Calculations on CrW4V5 [P4/mmm] with r2SCAN yield a closest V–Cr contact distance of 2.59 Å and a closest V–W contact distance of 2.65 Å.